{"formula": "Ga2GeO5", "sg": "I41/amd", "case": "(112) surface", "xc": "r2SCAN meta-GGA", "surface energy σ [J m-2]": 1.13}
{"formula": "magnesium molybdenum oxide (Mg2Mo3O8)", "sg": "#186", "case": "(10-13) surface plane", "xc": "r²SCAN+U", "remark": "may be polar", "surface energy σ [J m-2]": 1.45}
{"formula": "tin vanadium oxide (SnV2O6)", "sg": "#162", "case": "(11-22) surface plane", "xc": "r2SCAN meta-GGA", "surface energy σ [J m-2]": 0.77}
{"formula": "(10-17)-oriented intermetallic Fe4Zn surface", "sg": "#166", "xc": "r2SCAN meta-GGA", "surface energy σ [J m-2]": 2.29}